Calculated properties

Crystal, Symmetry, Functional, Remark, Result
K2 P4 Sn1 Zn3, "Cm, No. 8", r²SCAN, -, volume 23 Å³/atom
Cl3 I1 Pd1 Rb2, "Amm2, No. 38", r2SCAN+rVV10, -, energy above hull 24 meV/atom; cohesive energy 3.16 eV/atom; density 3.62 g/cm³; formation energy with spin-orbit coupling -1.517 eV/atom
SbHCl6, P-1, r2SCAN+rVV10, -, electron density of states mass 4.4 m_e; effective density of conduction states at 300 K 2.3e+20 per cm³; distance to the next conduction band 2.80 eV; hole mass 7.3 m_e; hole density of states mass 14 m_e; effective density of valence states at 300 K 1.3e+21 per cm³
Cs1 Pu1 S4 V1, "P2₁/m, No. 11", r2SCAN+rVV10, -, energy of formation -1.6 eV/atom
Ca1 O4 Rb6, "P6₃mc, No. 186", r2SCAN shifted to the HSE06 gap, -, onset of direct absorption at 1 per μm 3.31 eV; calculated onset above band gap 0.48 eV; onset of direct absorption at 10 per μm 3.73 eV; direct absorption at 589 nm 0.00 per μm; efficiency of an ideal solar cell 0.5 μm thick by direct absorption 2.0 %
Bi4 Ca2 Ga1, "I4/mmm, No. 139", r2SCAN+rVV10, -, width of hyperbolic range 0.00 eV; mean interband ε2 from 800 to 2500 nm 33
Y2Ir3CuAl4, P-4m2, r²SCAN, -, nearest neighbours (Cu–Al) 2.44 Å; nearest neighbours (Ir–Al) 2.44 Å; nearest neighbours (Y–Ir) 3.11 Å
Y2AsSe, R-3m, r²SCAN, -, plasma frequency 4.67 eV; rms Fermi velocity 7.63 ×10⁵ m/s; resistivity times mean free path 18.1 ×10⁻¹⁶ Ω m²; lowest plasma frequency 4.47 eV; highest plasma frequency 4.76 eV; resistivity times mean free path along best axis 17.7 ×10⁻¹⁶ Ω m²
B12 H12 Th1, "Cc, No. 9", r²SCAN, -, "electrons per atom (filled shells, Th 6d) 2.0; band centre from the valence band top (filled shells, Th 6d) -4.41 eV; electrons per atom (filled shells, Th 5f) 0.8; band centre from the valence band top (filled shells, Th 5f) -1.41 eV; electrons per atom (filled shells, B 2p) 2.3; band centre from the valence band top (filled shells, B 2p) -7.40 eV"
Er1 F6 Rb2 Tl1, "P2₁/c, No. 14", r2SCAN shifted to the HSE06 gap, 4f levels left out, onset of direct absorption at 1 per μm 6.40 eV; calculated onset above band gap 0.01 eV; onset of direct absorption at 10 per μm 6.51 eV; direct absorption at 589 nm 0.00 per μm; efficiency of an ideal solar cell 0.5 μm thick by direct absorption 0.0 %
KCo(HCO₂)₃, "C2/c, No. 15", r2SCAN+U, -, mean Bader charge (K) 0.89 e; mean Bader charge (Co) 1.49 e; mean Bader charge (H) 0.04 e; mean Bader charge (C) 1.73 e; mean Bader charge (O) -1.28 e
B1 La3 O3 S3, "P1̄, No. 2", r2SCAN shifted to the HSE06 gap, -, calculated onset above band gap 0.73 eV; onset of direct absorption at 10 per μm 4.06 eV; direct absorption at 589 nm 0.00 per μm; efficiency of an ideal solar cell 0.5 μm thick by direct absorption 3.3 %
La3Pt4Si2, C2/m, r²SCAN, -, resistivity times mean free path along worst axis 36.2 ×10⁻¹⁶ Ω m²
Au3 Ga2 Te4, "C2/c, No. 15", r2SCAN+rVV10, -, mean Bader charge (Au) -0.30 e; mean Bader charge (Ga) 0.73 e; mean Bader charge (Te) -0.14 e
Al1 Eu1 Gd1 O4, "I4mm, No. 107", r²SCAN, -, magnetisation 0.002 T; spin polarisation at Fermi level -76 %
BaCuF5, C2/m, r²SCAN, -, elastic constant (C44) 55.8 GPa; elastic constant (C55) 28.5 GPa; elastic constant (C66) 23.0 GPa; elastic constant (C15) 13.9 GPa; elastic constant (C25) -8.7 GPa; elastic constant (C35) -15.0 GPa
Cs1 F5 Si1, "Imm2, No. 44", r²SCAN, -, "electrons per atom (filled shells, Cs 5p) 6.0; band centre from the valence band top (filled shells, Cs 5p) -4.04 eV; electrons per atom (filled shells, Si 3p) 0.6; band centre from the valence band top (filled shells, Si 3p) -3.75 eV; electrons per atom (filled shells, F 2p) 5.7; band centre from the valence band top (filled shells, F 2p) -2.02 eV"
Ti5Pd5Cu2, C2/m, r²SCAN, -, field gradient Vzz (Cu) 1.99 ×10²¹ V/m²; field gradient's asymmetry (Cu) 0.74; quadrupole coupling size (Cu) 10.6 MHz; highest NQR line (Cu) 5.76 MHz
La1 Pt4 Si1, "Cmcm, No. 63", r²SCAN, -, mean Bader charge (La) 1.66 e; mean Bader charge (Pt) -0.78 e; mean Bader charge (Si) 1.47 e
Ag1 Mg1 Se4 Sn2, "P2/m, No. 10", r²SCAN, -, elastic constant (C44) 32.2 GPa; elastic constant (C55) 32.6 GPa; elastic constant (C66) 28.5 GPa; elastic constant (C15) -8.1 GPa; elastic constant (C25) 7.3 GPa; elastic constant (C35) 0.1 GPa
Cs3 Np1 Pb2 S6, "C2/m, No. 12", HSE06, -, calculated band gap 1.5 eV
Ag2 O4 Tb1 Tm1, "P3̄m1, No. 164", HSE06, 4f levels left out, calculated band gap 3.7 eV
La4 Pd12 Zn1, "Im3̄m, No. 229", r²SCAN, "metallic, and in good metals electrons carry most of the heat", bulk over shear modulus 3.57; longitudinal sound speed 4.07 km/s; transverse sound speed 1.84 km/s; mean sound speed 2.07 km/s; Debye temperature 233 K; minimum lattice thermal conductivity 0.61 W/(m K)
Ag2 Mg4 Y1, "P4₂/mnm, No. 136", r²SCAN, -, reflectance (450 nm) 65 %; reflectance (550 nm) 74 %; reflectance (633 nm) 75 %; reflectance (650 nm) 74 %
Se5 Ta1, "Cmcm, No. 63", r2SCAN+rVV10, -, mean Bader charge (Ta) 1.76 e; mean Bader charge (Se) -0.35 e
As1 Li1 Rb2 S4, "Fddd, No. 70", r2SCAN+rVV10, -, nearest neighbours (As–S) 2.17 Å; nearest neighbours (Li–S) 2.39 Å; nearest neighbours (Rb–S) 3.40 Å
Ca2 Pd3 Sb4 Ti1, "P4̄m2, No. 115", r²SCAN, -, states at the Fermi level 0.28 per eV per atom
Bi6FeTi4O18, Fmm2, r2SCAN+U, -, energy above hull 49 meV/atom; density 7.68 g/cm³; formation energy with spin-orbit coupling -2.071 eV/atom
Fe4 Hf1 Ta1, "F4̄3m, No. 216", r²SCAN, -, energy of formation -0.2 eV/atom
C₆H₁₂Cl₄N₂O₂Sn, "P1̄, No. 2", r2SCAN+rVV10, -, mean Bader charge (N) -1.33 e; mean Bader charge (H) 0.21 e; mean Bader charge (Sn) 2.10 e; mean Bader charge (C) 0.46 e; mean Bader charge (O) -1.27 e; mean Bader charge (Cl) -0.56 e
TiPdBi, I4/mmm, r²SCAN, -, wavelength (dip in reflectance) 480 nm; reflectance (dip in reflectance) 46 %
Ga1 Mg2 Sc1, "P4/mmm, No. 123", r²SCAN, -, permittivity at 633 nm (ε1) 3.1; permittivity at 633 nm (ε2) 17